According to DFT (PBE), a neutral Si-on-C antisite defect (site 1 of 2) in silicon carbide (SiC) [P63mc, hexagonal] (in-plane strain: +3.6% biaxial, plane: (0001), cell size: 32 atoms, μ_Si at the Si-rich limit) has a formation energy of 3.0 eV.

According to rVV10, a neutral H interstitial in germanium nitride (Ge3N4) [I-43d, cubic] (supercell size: 28 atoms, chemical potential limit: Ge-rich) (remark: doubtful: it includes the strain energy of another functional's geometry) has a formation energy of 1.4 eV.

At the MACE-MPA-0 (machine-learned potential) level, a neutral Si-on-Au antisite defect in AuSrSi3 [I4mm, tetragonal] (pure-element reservoirs, 25-atom supercell) shows a formation energy of 1.4 eV.

According to DFT (PBEsol), the neutral Ti vacancy (site 3 of 3) in ordered TiGe0.5Si1.5 [C222, orthorhombic] (pure-element reservoirs, 24-atom supercell) has a formation energy of 4.0 eV.

At the r2SCAN+D3(BJ) level, a neutral Se-on-S antisite defect in HfSSe [P21/m, monoclinic] (pure-element reservoirs, 24-atom supercell) shows a formation energy of 0.5 eV.

According to PBE+D3, the neutral O vacancy (site 3 of 4) in ordered Si0.75Ge0.25O2 [C2, monoclinic] (pure-element reservoirs, 48-atom supercell) (remark: doubtful: it includes the strain energy of another functional's geometry) has a formation energy of 5.2 eV.

At the PET-OMat-S (machine-learned potential) level, a neutral Te-on-Zn antisite defect in defect chalcopyrite zinc gallium telluride [I-4, tetragonal] (pure-element reservoirs, 35-atom supercell) shows a formation energy of 2.3 eV.

According to SevenNet-0 (machine-learned potential), the neutral O vacancy (site 1 of 6) in SnSiGeO6 [P1, triclinic] (pure-element reservoirs, 27-atom supercell) has a formation energy of 4.1 eV.

According to DFT-LDA, a neutral Si vacancy (site 1 of 3) in SnSi3Ge4 [P3m1] (32-atom cell, from the pure elements) has a formation energy of 2.9 eV.

At the MACE-MPA-0 (machine-learned potential) level, the neutral Al vacancy in AlInCdO4 [R3m, rhombohedral] (pure-element reservoirs, 28-atom supercell) shows a formation energy of 11.0 eV.

At the PBE+D3(BJ) level, a neutral H interstitial in Al5BP6 [Cm, monoclinic] (pure-element reservoirs, 36-atom supercell) (remark: doubtful: it includes the strain energy of another functional's geometry) shows a formation energy of 0.1 eV.

At the PET-OMat-S+D3(BJ) (machine-learned potential) level, a neutral Li-on-Ti antisite defect in TiLi5P3 [P-1, triclinic] (pure-element reservoirs, 36-atom supercell) shows a formation energy of 3.4 eV.

At the DFT (PBEsol) level, a neutral Si vacancy (site 9 of 11) in GeSi11 [Cm] (36-atom cell, Si-rich) (remark: doubtful) shows a formation energy of 3.2 eV.

According to DFT (r2SCAN), the neutral Si vacancy (next to 1 Ge, 1 Si and 2 Sn) in Sn2GeSi9 [P31m, trigonal] (pure-element reservoirs, 36-atom supercell) (remark: doubtful) has a formation energy of 1.8 eV.

According to PBE+D3(BJ), a neutral Hf-on-Nb antisite defect in NbHfS4 [P-3m1, trigonal] (pure-element reservoirs, 24-atom supercell) has a formation energy of -1.6 eV.

According to DFT (r2SCAN), a neutral Sb-on-As antisite defect in B2AlAsSb2 [P3m1, trigonal] (pure-element reservoirs, 24-atom supercell) (remark: doubtful: it includes the strain energy of another functional's geometry) has a formation energy of 1.6 eV.